Computed values

According to DFT-LDA, ZrPtIn (F-43m) (remark: doubtful: the average over energy may be far from the value at the Fermi level itself, and can even change the other way) has a density of states within about 0.4 eV of the Fermi energy of 1.224 states/eV per atom.
According to GGA-PBEsol, the point defect Si_{Ge} in tetragonal palladium nickel germanide PdNiGe (P4/nmm) (substitution level 1/8) has a density of states within about 0.4 eV of the Fermi energy of 0.221 states/eV per atom.
At the BEEF-vdW level, tetragonal lanthanum indium tin germanide La₄InSnGe₄ (P4/m) shows a density of states within about 0.4 eV of the Fermi energy of 0.497 states/eV per atom.
According to r2SCAN meta-GGA, the point defect F_{O} (next to 2 Hf and 1 Nb) in tetragonal hafnium niobium oxide HfNbO₄ (P4̄2₁m) (substitution level 1/16) has a density of states within about 0.4 eV of the Fermi energy of 0.479 states/eV per atom.